According to DFT (r2SCAN), Sc4MgAgIn2 (space group R-3m) has an ε1 at 633 nm of -1.7 and an Im(ε) at 633 nm of 18.
At the DFT (r2SCAN) level, Y6Co2Ag (space group Immm) shows an average Bader volume of Y of 21.7 Å³, an average Bader volume of Co of 28.0 Å³ and an average Bader volume of Ag of 39.0 Å³.
At the DFT (r2SCAN) level, ScZr5C6 (space group C2/m) shows a 44 component of the elastic stiffness tensor in Voigt notation of 157 GPa, a 55 component of the elastic stiffness tensor in Voigt notation of 156 GPa, a 66 component of the elastic stiffness tensor in Voigt notation of 151 GPa, a 15 component of the elastic stiffness tensor in Voigt notation of -6.0 GPa, a 25 component of the elastic stiffness tensor in Voigt notation of 6.5 GPa and a 35 component of the elastic stiffness tensor in Voigt notation of 0.9 GPa.
According to r²SCAN+U, NiFe2(PO4)2 (space group P21/c) has a 11 component of the elastic stiffness tensor in Voigt notation of 186 GPa, a 12 component of the elastic stiffness tensor in Voigt notation of 60.9 GPa, a 13 component of the elastic stiffness tensor in Voigt notation of 76.2 GPa, a 22 component of the elastic stiffness tensor in Voigt notation of 198 GPa, a 23 component of the elastic stiffness tensor in Voigt notation of 72.0 GPa and a 33 component of the elastic stiffness tensor in Voigt notation of 143 GPa.
At the DFT (r2SCAN) level, Ba6IrPtAu2 (space group R3) shows a 15 component of the elastic stiffness tensor in Voigt notation of -0.6 GPa.
At the DFT (r2SCAN) level, Y4RuIr (space group C2/c) shows a plasma frequency of 2.09 eV, a root mean square (RMS) electron velocity on the Fermi surface of 2.71 ×10⁵ m/s, a ρ·λ of 33.1 ×10⁻¹⁶ Ω m², a minimum plasma energy ħω_p of 1.65 eV, a ħω_p (max) of 2.40 eV and a resistivity–mean free path product along the best axis of 25.7 ×10⁻¹⁶ Ω m².
According to DFT (r2SCAN), HfPd12In3 (space group P4/mmm) has an ε1 at 633 nm of -2.3 and an Im(ε) at 633 nm of 36.
At the hybrid DFT (HSE06) level, RbPuGeS4 (space group P-1) shows a theoretical bandgap energy of 2.88 eV.
At the DFT (r2SCAN) level, ThBC (space group P4122) shows an orbital-resolved DOS at EF for Th 6d (eV⁻¹ per Th atom) of 0.33, an orbital-resolved DOS at EF for Th 5f (eV⁻¹ per Th atom) of 0.22, an orbital-resolved DOS at EF for B 2p (eV⁻¹ per B atom) of 0.21 and an orbital-resolved DOS at EF for C 2p (eV⁻¹ per C atom) of 0.17.
At the r²SCAN+rVV10 level, Ba3SiAs4 (space group Pnma) shows an energy above hull (E_hull) of 9 meV atom⁻¹, a cohesive energy of 4.06 eV per atom and a ρ_calc of 5.19 g/cc.
At the DFT (r2SCAN) level, Ba6Zn6HfS14 (space group I4/mcm) shows a theoretical SOC-corrected minimum direct gap of 2.30 eV.
At the r²SCAN+rVV10 level, Bi-II shows a DOS at EF with SOC of 0.48 per eV per atom.
At the DFT (r2SCAN) level, FePt2Ag (space group P4/mmm) (remark: metallic, and in good metals electrons carry most of the heat) shows a bulk modulus divided by modulus of rigidity of 2.88, a longitudinal wave velocity of 4.18 km s⁻¹, a shear wave velocity of 2.03 km s⁻¹, an average speed of sound of 2.29 km s⁻¹, a TD of 275 K and a minimal lattice thermal conductivity (k_min) of 0.75 W/(m·K).
According to r²SCAN+rVV10, K3Y3ZrSe8 (space group R-3m) has a me* of 0.81 m0.
According to r²SCAN+rVV10, C15H17N3OS (space group P-1) has a me* at 12° from b of 2.6 m0 and an electron mass in a direction 12° away from the perpendicular to the b–c plane of 6.8 m0.
At the DFT (r2SCAN) level, Y2Sc2CSb2 (space group I4/mmm) shows a DOS(EF) of 0.56 per eV per atom.